According to r2SCAN, W₂ZnMo₃V₆ (space group Immm, #71) has a DOS near EF (about ±0.4 eV) of 0.771 states/eV per atom.

At the r²SCAN+D3(BJ)-ATM level, HgCa₂O₃ (space group R3̄m, #166) shows an atomic volume of 15.7 Å3/atom.